Computed values

Within HSE06, monoclinic MgNb₂S₆ in C2/m is found to have a calculated smallest direct gap of 2.137 eV.
Cd2InAl3O8 in R-3m (on the lattice of Zn2InAl3O8) was studied in GW (G₀W₀@HSE06), where its calculated smallest direct gap equals 5.091 eV.
wurtzite BeS in P63mc (at 1.5 GPa) was studied in HSE06, where its calculated smallest direct gap equals 6.279 eV.
Within HSE06, tetragonal AgTlGeSe₄ in I-4 (at the lattice parameters of AgInGeSe₄) is found to have a calculated smallest direct gap of 1.145 eV.